| formula | space group | functional | result |
|---|---|---|---|
| C16H12FeN8 | C2/c | r²SCAN+rVV10 | pressure derivative of the band gap -26.4 meV/GPa; calculated volume deformation potential of the band gap a_V 0.41 eV; calculated V(∂E_g^dir/∂V) 0.38 eV; B 15.7 GPa |
| Sr2Cu3O4Cl2 | I4/mmm | r2SCAN | pressure derivative of the band gap 32.5 meV/GPa; calculated volume deformation potential of the band gap a_V -1.41 eV; calculated V(∂E_g^dir/∂V) -0.75 eV; relative change in magnetic moment per unit volumetric strain, (dM/M)/(dV/V) 0.01; B 43.4 GPa |
| La3WO7 | P2_1/m | r²SCAN+U | pressure derivative of the band gap -15.5 meV/GPa; calculated volume deformation potential of the band gap a_V 1.89 eV; calculated V(∂E_g^dir/∂V) 0.76 eV; relative change in magnetic moment per unit volumetric strain, (dM/M)/(dV/V) 0.59; B 122 GPa |
| RbMoO(PO4)Cl | P4/nmm | r²SCAN+U | pressure derivative of the band gap 17.9 meV/GPa; calculated volume deformation potential of the band gap a_V -0.68 eV; calculated V(∂E_g^dir/∂V) -0.71 eV; relative change in magnetic moment per unit volumetric strain, (dM/M)/(dV/V) 0.06; B 38.0 GPa |